Calculated properties

vanadium dihydride on top of indium phosphide (110)
functional: r2SCAN with HSE06 band edges
remark: this method failed its lab check
Schottky barrier Φn: 0.23 eV
Schottky barrier Φp: 1.11 eV

lithium gallate (010) with a Pt3Sn(111) overlayer
functional: r2SCAN+rVV10 with HSE06 band edges
Schottky barrier Φn: 2.32 eV

OsO2 on GaN(000-1)
functional: r2SCAN with HSE06 band edges
remark: this method failed its lab check
Schottky barrier Φn: 0.93 eV
Schottky barrier Φp: 2.22 eV

cubic iridium(111)/trirutile-type magnesium tantalate (101) interface
functional: r2SCAN+rVV10 with HSE06 band edges
remark: this method failed a lab check: a barrier's change between two metals on one substrate
Schottky barrier Φn: 1.06 eV
Schottky barrier Φp: 3.38 eV

palladium on top of α-Ga2O3(11-20)
functional: r2SCAN with HSE06 band edges
remark: this method failed its lab check
Schottky barrier Φn: 1.31 eV
Schottky barrier Φp: 3.32 eV
experiment: Pd on Ga2O3 (β): Schottky barrier for electrons 1.27 eV (single crystal, (010) face, 300 K, internal photoemission)

Fm-3m ZrB12(110) on F-43m GaSb(110)
functional: r2SCAN+rVV10 with HSE06 band edges
remark: this method failed a lab check: a barrier's change between two metals on one substrate
Schottky barrier Φn: 0.19 eV
Schottky barrier Φp: 0.43 eV

tetragonal Nb3B2(110)/P-AuBr(001) interface
functional: r2SCAN+rVV10 with HSE06 band edges
remark: this method failed a lab check: a barrier's change between two metals on one substrate
Schottky barrier Φn: 2.11 eV
Schottky barrier Φp: 0.39 eV

Pm-3m NdZn(100) on P21 HfZrO4(001) [ferroelectric hafnia (100)]
functional: r2SCAN+rVV10 with HSE06 band edges
remark: this method failed a lab check: a barrier's change between two metals on one substrate; 4f levels left out
Schottky barrier Φn: 1.29 eV
Schottky barrier Φp: 4.43 eV